Computed values

TiGeO<sub>4</sub> in Cmmm, orthorhombic, temperature: 300 by r2SCAN => r2SCAN Boltzmann-transport lattice thermal conductivity κ<sub>l</sub> along the best-conducting direction at 300 K 27.62 W/(m·K), κ<sub>L</sub> (avg., isotopically pure, 300 K, r2SCAN-BTE) 19.29 W/(m·K), four-phonon (4ph) share of scattering among the phonons responsible for heat transport at 300 K from the Peierls–Boltzmann equation in r2SCAN 6.5 %, Λ<sub>50</sub> at 300 K (phonon BTE, r2SCAN) 23.2 nm, κ<sub>ph</sub>,a (300 K, r2SCAN BTE) 12.81 W/(m·K), lattice thermal conductivity along the b axis at 300 K (BTE, r2SCAN) 16.54 W/(m·K)
Sc4Bi3Se in Cmmm by r2SCAN => width of the hyperbolic energy window 0.00 eV, chroma in the L*a*b* color space 2, lightness index L* 71, a* (CIE 1976 L*a*b*) 0.00, CIELAB b* -2, smallest principal plasma frequency ħω_p 3.11 eV